## Mg$_{4}$OF$_{6}$ (space group P4$_{2}$/nmc)
TASK results
calculated direct–fundamental bandgap difference (TASK): 0.04 eV